* Ba2SbGeAs [P21/m]: DFT (r2SCAN) average nearest-neighbor distance at the 3-coordinate Ge site 2.698 Å